At the DFT-PBEsol level, CoPtNi3Al5 [I4mm] (+1.5% biaxial strain in the (001) plane) shows a volume per atom of 12 Å³ per atom.